DFT results

- monoclinic ordered AlI0.5Br0.5 in C2/m: rev-vdW-DF2 hole effective mass mh* harmonically averaged over directions 0.269 m0
- orthorhombic ordered HgSe0.5Te0.5 in I212121: GGA-PBEsol cell volume per atom 32 Å³ per atom
- trigonal ordered CrS1.5Se0.5 in P3m1: LDA (remark: doubtful: it includes the strain energy of another functional's geometry) formation energy per atom -0.8 eV atom⁻¹
- rhombohedral ScGaF6 in R-3: G0W0+BSE binding energy Eb of the lowest-energy direct exciton 2.668 eV, EX (lowest bright state) 9.009 eV, 589 nm refractive index with excitonic contributions included 1.468
- rhombohedral CsSrCaO6I in R3: LDA (remark: doubtful: it includes the strain energy of another functional's geometry) formation energy per atom -2.1 eV atom⁻¹
- orthorhombic Au2Ga2Se3S in Fmm2: GGA-PBEsol conduction-band effective mass 0.20 m0
- rhombohedral TlAgMnSnCl6 in R3, constrained to the TlAgMnSnBr6 lattice: GGA-PBEsol net magnetic moment μ 0.5 μB/atom
- tetragonal LiLuCl4 in I41/a, biaxial ε∥ = +1.2%, (100) plane: GGA-PBEsol computed Eg (direct) 4.621 eV
- MnZn3Te4 in R3m, spins 120° spiral: GGA-PBEsol mean nearest-neighbour distance 2.639 angstrom
- hexagonal MgMoN2 in P63/mmc, shear strain of +3% between the [11-20] and [0001] directions: GGA-PBEsol optical transition energy (median) 4.661 eV, strain energy Es 4.820 meV/atom, shear stress 5.377 GPa
- trigonal Sr2In6Si in P-3m1: GGA-PBEsol D(E) averaged from about 0.2 eV below to about 0.2 eV above EF 0.446 states/eV per atom
- monoclinic C10H8As3O6V in C2: r2SCAN+D3(BJ)-ATM cell volume per atom 13 Å³ per atom